Computed values

compound, space group, system, theory, remark, result
hexagonal osmium, P63/mmc, "interstitial carbon atom, energetically preferred site, C with 6 neighboring Os", r2SCAN meta-GGA, -, vibrational energy ħω of C in the fixed host (lowest of three modes) 70 meV; vibrational energy ħω of C in the fixed host (middle of three modes) 87 meV; vibrational energy ħω of C in the fixed host (highest of three modes) 87 meV
hexagonal rhenium, P63/mmc, "interstitial carbon atom, energetically preferred site, C with 6 neighboring Re", r2SCAN meta-GGA, -, vibrational energy ħω of C in the fixed host (lowest of three modes) 88 meV; vibrational energy ħω of C in the fixed host (middle of three modes) 89 meV; vibrational energy ħω of C in the fixed host (highest of three modes) 89 meV
hexagonal vanadium disilicide, P6222, "interstitial carbon atom, lowest-energy site, C coordinated by 4 Si and 4 V", r2SCAN meta-GGA, -, vibrational energy ħω of C in the fixed host (lowest of three modes) 54 meV; vibrational energy ħω of C in the fixed host (middle of three modes) 69 meV; vibrational energy ħω of C in the fixed host (highest of three modes) 78 meV
cubic AlMo3, Pm-3n, "interstitial carbon atom, lowest-energy site, C coordinated by 4 Mo and 2 Al", r2SCAN meta-GGA, -, vibrational energy ħω of C in the fixed host (lowest of three modes) 38 meV; vibrational energy ħω of C in the fixed host (middle of three modes) 41 meV; vibrational energy ħω of C in the fixed host (highest of three modes) 125 meV
trigonal ditantalum nitride, P-31m, "migration of the carbon interstitial, kick-out geometry at rest (C replaces N, which is ejected), at the highest saddle point of 3D diffusion, 4 nearest-neighbour Ta, N host atoms relaxed off their sites", r2SCAN meta-GGA, -, vibrational energy ħω of C in the fixed host (lower of two modes across the path) 40 meV; vibrational energy ħω of C in the fixed host (higher of two modes across the path) 128 meV
NiSi, Pnma, "interstitial C, another low site, C next to 4 Si and 2 Ni, host Ni displaced off the lattice sites, 0.78 Å from the nearest ideal Ni site", r2SCAN meta-GGA, -, vibrational energy ħω of C in the fixed host (lowest of three modes) 48 meV; vibrational energy ħω of C in the fixed host (middle of three modes) 72 meV; vibrational energy ħω of C in the fixed host (highest of three modes) 78 meV
hexagonal Ta5N6, P63/mcm, "migration of the carbon interstitial, ground state C on an N site with that N atom ejected, highest saddle for diffusion in the (001) plane, C coordinated by 2 N and 3 Ta", r2SCAN meta-GGA, "the real crystal is probably full of vacancies, unlike this ideal one", vibrational energy ħω of C in the fixed host (lower of two modes across the path) 56 meV; vibrational energy ħω of C in the fixed host (higher of two modes across the path) 139 meV